Simulation summary

| crystal | space group | theory | result |
|---|---|---|---|
| Pb2PoI2 | R-3m | r²SCAN shifted to the HSE06 gap + SOC | no(589 nm) 3.96; c-axis refractive index at 589 nm 5.06 |
| Na3FeS3 | P21/c | r²SCAN shifted to the HSE06 gap | refractive index n along [010] at λ = 589 nm 2.19; refractive index at 589 nm in a direction 6° from the a axis 2.26; refractive index (589 nm, nearly ⊥ ab plane) 2.28 |
| Rb2SnBr4 | Cmmm, orthorhombic | r²SCAN+rVV10 shifted to the HSE06 gap | index of refraction for a-polarized light (589 nm) 1.83; refractive index n along [010] at λ = 589 nm 1.86; c-axis refractive index at 589 nm 1.89 |
| C5H8N4OS | P21/c, monoclinic | r²SCAN+rVV10 shifted to the HSE06 gap | refractive index n for 589 nm light polarised at 39° to the c axis 1.64; refractive index n along [010] at λ = 589 nm 1.85; refractive index at 589 nm in a direction 40° from the a axis 1.90 |
| C10H8MnN6O4S2 | P-1, triclinic | r²SCAN+rVV10 shifted to the HSE06 gap | refractive index at 589 nm in a direction 30° from the a axis 1.98; index of refraction at 50° to the b-axis for a wavelength of 589 nm 2.39; refractive index n for 589 nm light polarised at 30° to the c axis 4.00 |
| Na6AuBr8 | I4/mmm | r²SCAN+rVV10 shifted to the HSE06 gap | no(589 nm) 1.90; c-axis refractive index at 589 nm 1.55 |
| InAlVF6 | P312 | r²SCAN+U shifted to the HSE06 gap | no(589 nm) 1.60; c-axis refractive index at 589 nm 1.58 |
| Li2Pb3Br8 | C2/m, monoclinic | r²SCAN shifted to the HSE06 gap + SOC | refractive index at 589 nm in a direction 31° from the a axis 2.18; refractive index n along [010] at λ = 589 nm 2.23; refractive index n for 589 nm light polarised at 10° to the c axis 2.23 |